Computed values

tetragonal ScTi2W intermetallic in P4/mmm; DFT (r2SCAN); interband ε2 (0.5 eV) 50; interband ε2 (0.75 eV) 43; interband ε2 (1 eV) 30; interband ε2 (1.25 eV) 24; interband ε2 (1.5 eV) 21; interband ε2 (2 eV) 20
hexagonal La2PdGa3 intermetallic in P6_3/mmc; DFT (r2SCAN); interband ε2 (0.5 eV) 57; interband ε2 (0.75 eV) 46; interband ε2 (1 eV) 40; interband ε2 (1.25 eV) 31; interband ε2 (1.5 eV) 27; interband ε2 (2 eV) 30